double perovskite Sr₂MgUO₆ by r²SCAN → maximum-to-minimum directional phonon thermal conductivity ratio at room temperature from the r²SCAN functional 1.1, smallest principal value of the lattice thermal conductivity tensor at room temperature calculated with the r²SCAN functional 3.20 W/m-K, mean relative phonon linewidth at room temperature (r2SCAN) 3.1 %, LTC in the direction of easiest heat flow at room temperature from the phonon Boltzmann equation at the r2SCAN level 3.65 W/m-K, κ-weighted median phonon MFP (r2SCAN, BTE, 300 K) 24.6 nm, direction-averaged phonon thermal conductivity of the isotopically pure crystal at room temperature from the Boltzmann transport equation with r2SCAN 3.40 W/m-K
Y$_2$VO$_4$(PO$_4$) (space group No. 119) by r²SCAN → maximum-to-minimum directional phonon thermal conductivity ratio at room temperature from the r²SCAN functional 1.4, smallest principal value of the lattice thermal conductivity tensor at room temperature calculated with the r²SCAN functional 7.97 W/m-K, mean phonon Γ/ω at room temperature (r2SCAN BTE) 1.3 %, LTC in the direction of easiest heat flow at room temperature from the phonon Boltzmann equation at the r2SCAN level 11.40 W/m-K, κ-weighted median phonon MFP (r2SCAN, BTE, 300 K) 30.7 nm, direction-averaged phonon thermal conductivity of the isotopically pure crystal at room temperature from the Boltzmann transport equation with r2SCAN 9.13 W/m-K
Na$_2$ZnO$_2$ (space group No. 14) by r²SCAN → maximum-to-minimum directional phonon thermal conductivity ratio at room temperature from the r²SCAN functional 1.3, smallest principal value of the lattice thermal conductivity tensor at room temperature calculated with the r²SCAN functional 2.61 W/m-K, mean relative phonon linewidth at room temperature (r2SCAN) 4.0 %, LTC in the direction of easiest heat flow at room temperature from the phonon Boltzmann equation at the r2SCAN level 3.29 W/m-K, κ-weighted median phonon MFP (r2SCAN, BTE, 300 K) 17.3 nm, direction-averaged phonon thermal conductivity of the isotopically pure crystal at room temperature from the Boltzmann transport equation with r2SCAN 2.91 W/m-K
Na$_2$Zn$_2$O$_3$ (space group No. 14) by r²SCAN → maximum-to-minimum directional phonon thermal conductivity ratio at room temperature from the r²SCAN functional 1.4, smallest principal value of the lattice thermal conductivity tensor at room temperature calculated with the r²SCAN functional 1.84 W/m-K, mean relative phonon linewidth at room temperature (r2SCAN) 5.5 %, LTC in the direction of easiest heat flow at room temperature from the phonon Boltzmann equation at the r2SCAN level 2.61 W/m-K, κ-weighted median phonon MFP (r2SCAN, BTE, 300 K) 3.0 nm, direction-averaged phonon thermal conductivity of the isotopically pure crystal at room temperature from the Boltzmann transport equation with r2SCAN 2.15 W/m-K